First-principles data

| Crystal | Symmetry | Theory | Remark | Highest phonon wavenumber at q = 0 (without LO–TO splitting) [1/cm] |
|---|---|---|---|---|
| Ba2BiNbO6 | R-3 | GGA-PBEsol | without LO-TO splitting | 740 |